DFT results

| Compound | Space group | Functional | Remark | Magnetic moment per atom [Bohr magnetons per atom] |
|---|---|---|---|---|
| VOF2 | P4mm | HSE06+D3 | - | 0.0 |
| KNaCrO4 | P3m1 | r2SCAN meta-GGA | - | 0.0 |
| Ti4Fe3Rh | Im-3m | r2SCAN meta-GGA | - | 0.1 |
| tetragonal CoNb2O6 | P42/mnm | r²SCAN+U | - | 0.0 |
| monoclinic AgCuSiS3 | P21 | r²SCANh | - | 0.0 |
| cubic SBr3 | Pm-3m | r²SCAN+D4 | - | 0.0 |
| rhombohedral SrBiSnI4 | R-3m | r²SCAN+rVV10 | - | 0.0 |
| Eu2O2(SO4) | C2/c | DFT (PBE) | - | 1.3 |
| tetragonal Li3BAs2Se8 | I-4 | r2SCAN meta-GGA | - | 0.0 |
| Ni3Sn-type LaAl3 | P63/mmc | DFT (PBE) | - | 0.0 |
| BiCdO2I | P4mm | r²SCAN+D4 | - | 0.0 |
| orthorhombic ThMoB4 | Cmmm | DFT (PBEsol) | - | 0.0 |
| tetragonal Co2Ge3Se8 | I-4 | r2SCAN meta-GGA | - | 0.0 |
| orthorhombic VCoB | Cmcm | r2SCAN meta-GGA | - | 0.6 |
| BaGaCl5 | P4/nbm | DFT (PBE) | - | 0.0 |
| orthorhombic Ba2AcNbO6 | Imm2 | r2SCAN meta-GGA | - | 0.0 |
| rhombohedral K3Fe2O8 | R-3m | r2SCAN meta-GGA | - | 0.2 |
| hexagonal Li2SrCu2P2 | P63/mmc | HSE06 hybrid DFT | - | 0.0 |
| trigonal FeHfCl6 | P-31c | r²SCAN+U+rVV10 | the magnetic order is undecided | 0.0 |
| KBiHf2O6 | Pmc21 | DFT (PBE) | - | 0.0 |
| monoclinic KBiAs | C2/m | r²SCAN+rVV10 | - | 0.0 |
| tetragonal FeTe | I-4m2 | r²SCAN+rVV10 | - | 0.0 |
| huntite-type LuAl3(BO3)4 | - | r2SCAN meta-GGA | - | 0.0 |
| HgP2N4 | I-4 | r²SCAN+rVV10 | - | 0.0 |
| cubic Ti3MnN | Pm-3m | DFT (PBE) | - | 0.5 |
| KScW2O8 | P2/c | r2SCAN meta-GGA | - | 0.0 |
| K2SnBr6 | P21/c | DFT (PBE) | - | 0.0 |
| C6P2O5 | C2 | r2SCAN meta-GGA | - | 0.0 |
| ZnAl2Se4 | Amm2 | HSEsol | - | 0.0 |
| monoclinic Cs7Na5Ce4F24 | P21 | r²SCAN+U | the magnetic order is undecided | 0.1 |
| cubic Ca2AuBi | Fm-3m | r²SCAN+rVV10 | - | 0.0 |
| tetragonal LiCuFeF6 | P42nm | DFT (PBEsol) | - | 0.4 |